DFT results

The reaction Si-H* + aniline → Si-NHPh* + H2 on β-Si3N4(0001) surface terminated with 6.0 Si-H and 6.0 NH groups per nm² (supercell area of 1.50 nm²) was studied in optB88-vdW//r2SCAN+rVV10 (remark: not checked against measurements), where its reaction energy to the adsorbed products, relative to the separated reactants equals -0.81 eV, its overall reaction energy, separated reactants to separated products equals -0.70 eV and its desorption energy of the gaseous by-product equals 0.12 eV. A vacancy of Sn next to interstitial H in rutile SnO2 (P42/mnm) (charge -2, spin 1/2, about C1 symmetry) was studied in HSE06, where its total spin population on the H atoms equals 0.00 electrons, its total spin population on the O atoms equals 1.01 electrons and its total spin population on the Sn atoms equals -0.01 electrons. carbon-doped Hf0.5Zr0.5O2 in the polar Pca2_1 phase, C on 3.12% of cation sites (at zero stress, single quasirandom Zr16Hf15CO64 supercell without domain walls, tensor axes: 1 long axis, 3 along P (P = 0 in fluorite)) was studied in LDA (remark: not checked against measurements), where its stiffness tensor element c44 equals 83 GPa, its stiffness tensor element c55 equals 90 GPa and its stiffness tensor element c66 equals 124 GPa. Within r2SCAN+rVV10 with HSE06 band edges, a Co interstitial defect (Co_i) in In3AlAs4 (P-43m, no. 215) (ordered alloy, under the most favorable growth conditions for the defect, Δμ_Co = -0.22 eV relative to the elemental phase) (remark: a lower state may be missing; not checked against measurements) is found to have a defect formation energy ΔHD,q (q = +3, EF = EV) of 1.73 eV, a defect formation energy ΔHD,q (q = +2, EF = EV) of 1.09 eV, a defect formation energy ΔHD,q (q = +1, EF = EV) of 1.28 eV and a formation energy with the Fermi level at midgap of 1.80 eV. Within CCSD(T)//ωB97X-D3(BJ), SF(g) + e⁻ → S(g) + F⁻(g) (remark: not checked against measurements) is found to have a 0 K thermochemical limit for the reaction of 0.20 eV. Within transition-state theory on optB88-vdW//r2SCAN+rVV10 (no better than guessing on published processes), the initial uptake of bis(cyclopentadienyl)ruthenium after the inhibitor trimethoxy(propyl)silane (100 Pa; a full layer wherever it stays) on pair of bare Ru(0001) and, as its reference, amorphous SiO2 with 4.1 OH/nm² (P_prec = 10 Pa) (remark: r2SCAN+rVV10 missed its lab check on sticking probabilities; first steps on ideal surfaces, not a film's selectivity; one patch of a glass that a learned potential made; the slab has a lower form; this approach missed its lab check on selectivity; uptake on Ru(0001) may be too high) is found to have a lg of the substrate-to-substrate uptake rate ratio, Ru(0001) divided by SiO2, T = 150 °C of 6.3, a lg of the substrate-to-substrate uptake rate ratio, Ru(0001) divided by SiO2, T = 250 °C of 41.4 and a lg of the substrate-to-substrate uptake rate ratio, Ru(0001) divided by SiO2, T = 350 °C of 34.9. the decomposition of SiCl2* to SiCl* + Cl* over silicon-terminated C54 TiSi2(111) with additional preadsorbed silicon (17.6 atoms/nm²) (A = 1.36 nm²) was studied in harmonic transition-state theory on r2SCAN+rVV10//rev-vdW-DF2 (remark: the same calculation in rev-vdW-DF2 missed its lab check on clean surfaces' barriers; the surface itself rearranges; the layer rearranges into a lower form than its reference; an adsorbed state may be short-lived; the layer has a lower arrangement that the search missed; the search may have missed a lower arrangement of the layer), where its log10 of the reverse reaction rate per site in s⁻¹ at unit coverages and 300 °C equals 6.2. a stack of SiO2 on the polar faces of GaN (interface 2, N-face GaN(000-1)/SiO2) was studied in HSE06 (remark: one small model of the interface; this method missed its lab check), where its valence-band offset between GaN and amorphous SiO2, positive when the GaN VBM is higher equals 1.05 eV and its conduction band offset, EC(a-SiO2) − EC(GaN) equals 3.21 eV. the elementary step CCCCC* + * → CCC* + C2* on Ru(10-15) was studied in r2SCAN+rVV10//rev-vdW-DF2 (remark: not checked against measurements), where its energy change of the surface reaction, each species adsorbed on its own equals -0.93 eV. An O atom (bonded to 2 In, 1 Ga and 1 Zn; 2.67 Å from the defect) at interstitial H (charge -1; as H on metal; nearest metals Zn at 1.6 Å, In at 1.9 Å, Zn at 2.6 Å, Ga at 3.0 Å and In at 3.3 Å) in amorphous InGaZnO4 was studied in r²SCAN (remark: such values missed their lab check; a learned potential made the glass; usually not the lowest form at this charge), where its electric quadrupole coupling constant C_Q of the O-17 nucleus equals -2.51 MHz and its η (EFG) equals 0.51. Within HSE06 on r2SCAN+rVV10 geometries, F_O at the 180° (100) domain wall in tetragonal PbTiO3 (coherently strained on SrTiO3, defect in the +1 charge state at (0.5, 0, 0.5) of the non-polar reference cell, areal defect density on the wall 1/65 Å⁻²) (remark: not checked against measurements; uncorrected for its images' field, which can attract the wall) is found to have an energy of attraction between the defect and the domain wall (negative if they repel) of 0.104 eV and an unsigned energy difference of the defect between the two domains of 0.001 eV. Within transition-state theory on ωB97M(2)//PBE0-D3(BJ), the gas-phase reaction Pt(MeCp)Me3 + H2 → Pt(MeCp)HMe2 + CH4 (remark: not checked against measurements; oxidative addition wasn't searched) is found to have a common logarithm of the pseudo-unimolecular rate constant in s⁻¹ at 200 °C with the co-reactant at 100 Pa of -17.5, a common logarithm of the pseudo-unimolecular rate constant in s⁻¹ at 300 °C with the co-reactant at 100 Pa of -13.7 and a common logarithm of the pseudo-unimolecular rate constant in s⁻¹ at 400 °C with the co-reactant at 100 Pa of -11.1.